Computed values

## m-HfO2, complex of a Ba dopant on a Hf site and a W dopant on a Hf site, charge -2, spin 1, about C1 symmetry, nucleus: W with 7 O at 1.94 to 2.27 Å, part of the defect and with the most spin
PBEsol on HSE06 geometries results
remark: transition-metal guests' couplings missed their lab check; much of the isotropic part may be the PAW potential's error; the PAW potential made test molecules' isotropic parts too large; the orbital term is left out, and may be large; the isotropic part lacks core polarization
tungsten-183 isotropic HFCC: -106 MHz